First-principles data

CsLiCeCl5 (C2/c, No. 15) was studied in r2SCAN+U, where its average volume per atom equals 34.5 A^3/atom.

Within r²SCAN, Na2YAcF8 (I-4m2, No. 119) is found to have an average volume per atom of 14.6 A^3/atom.

InCrTaO6 (P42nm, No. 102) was studied in r2SCAN+U, where its average volume per atom equals 11.3 A^3/atom.

Within r²SCAN, Sr2YGaS5 (Cmc21, No. 36) is found to have an average volume per atom of 24.1 A^3/atom.

Within r²SCAN, Ca2AuGa12 (P4/mmm, No. 123) is found to have an average volume per atom of 19.6 A^3/atom.

C16H21NO2 (P21, No. 4) was studied in r2SCAN+rVV10, where its average volume per atom equals 8.2 A^3/atom.

Within r²SCAN, La4Sn2C (I4/mmm, No. 139) is found to have an average volume per atom of 31.7 A^3/atom.

Within r²SCAN, ScNi3Al9 (R32) is found to have an average volume per atom of 15.4 A^3/atom.

Within r²SCAN, CoPtCu (P4/nmm, No. 129) is found to have an average volume per atom of 12.7 A^3/atom.

Within r²SCAN, Ta14Al (P42/mnm, No. 136) is found to have an average volume per atom of 18.2 A^3/atom.

KAg2AsSe3S (Cm, No. 8) was studied in r2SCAN+rVV10, where its average volume per atom equals 25.4 A^3/atom.

Y5Re2O12 (C2/m, No. 12) was studied in r²SCAN, where its average volume per atom equals 13.1 A^3/atom.

Within r2SCAN+rVV10, TlAcMnSe3 (P21/m, No. 11) is found to have an average volume per atom of 32.1 A^3/atom.

KSc(C2O4)2·2H2O (P6222) was studied in r2SCAN+rVV10, where its average volume per atom equals 12.8 A^3/atom.

Within r²SCAN, Pt3Te2 (C2/c, No. 15) is found to have an average volume per atom of 20.1 A^3/atom.

Within r2SCAN+rVV10, C15H11Br2MnN3 (C2/c, No. 15) is found to have an average volume per atom of 11.2 A^3/atom.

Within r2SCAN+U, Cs2U2O5F2 (C2/m) is found to have an average volume per atom of 20.5 A^3/atom.

Within r2SCAN+rVV10, BaSn2Sb2 (I4/mmm, No. 139) is found to have an average volume per atom of 32.8 A^3/atom.

Within r2SCAN+U, GaCrF5 (C2/c) is found to have an average volume per atom of 12.8 A^3/atom.

Zr5Pt3 (P63/mcm, No. 193) was studied in r²SCAN, where its average volume per atom equals 19.9 A^3/atom.

Within r²SCAN, ordered Mg0.5Cd0.5S (R-3m, No. 166) is found to have an average volume per atom of 19.0 A^3/atom.

YIrC (P42/mmc, No. 131) was studied in r²SCAN, where its average volume per atom equals 16.6 A^3/atom.

Within r²SCAN, K2Ni2NpS4 (C2/m) is found to have an average volume per atom of 21.8 A^3/atom.

MgRh6SiAs3 (P-6m2, No. 187) was studied in r²SCAN, where its average volume per atom equals 14.8 A^3/atom.